{"formula": "Pd3Ag6Sn2Bi", "sg": "P3m1", "xc": "HSE06 hybrid DFT", "calculated band gap [eV]": 0.00}
{"formula": "Na3 Se3 Ta1 Te1", "sg": "Cmc2_1, orthorhombic", "xc": "r2SCAN meta-GGA", "calculated band gap [eV]": 1.51}
{"formula": "α-cristobalite silicon dioxide", "xc": "DFT (PBEsol)", "calculated band gap [eV]": 5.64, "lab value": "SiO2 (quartz, P3121): band gap = 9.0 eV (approximate)"}
{"formula": "Ag1 Au2 In1 Sb2", "sg": "P-4m2, tetragonal", "xc": "HSE06 hybrid DFT", "calculated band gap [eV]": 0.00}
{"formula": "Gd3 Pb7", "sg": "Cmmm, orthorhombic", "case": "on the lattice of Gd3Sn7", "xc": "HSE06 hybrid DFT", "calculated band gap [eV]": 0.00}
{"formula": "Ge1 Se6 Sn5", "sg": "C2/m, monoclinic", "xc": "r2SCAN-L", "calculated band gap [eV]": 0.00}
{"formula": "Ca1 O6 Pb1 Sn2", "sg": "Pmm2, orthorhombic", "xc": "DFT (PBEsol)", "calculated band gap [eV]": 1.36}
{"formula": "Co2 Cr1 Ge1", "sg": "Fm-3m, cubic", "case": "-4.5% biaxial strain in the (110) plane", "xc": "DFT (PBEsol)", "calculated band gap [eV]": 0.00}
{"formula": "Co2 Cr1 Mn1 Zr2", "sg": "Cmcm, orthorhombic", "case": "-1.5% biaxial strain in the (100) plane", "xc": "HSEsol", "calculated band gap [eV]": 0.00}
{"formula": "Cu1 F1 O1", "sg": "C2/m, monoclinic", "xc": "DFT-LDA", "calculated band gap [eV]": 0.00}
{"formula": "Bi2 Cs1 Na1 O12 Ti4", "sg": "Amm2, orthorhombic", "case": "-0.5% biaxial strain in the (001) plane", "xc": "GLLB-SC", "calculated band gap [eV]": 4.80}
{"formula": "Mg6 Se1 Te5", "sg": "C2/m, monoclinic", "xc": "DFT (PBEsol)", "calculated band gap [eV]": 0.51}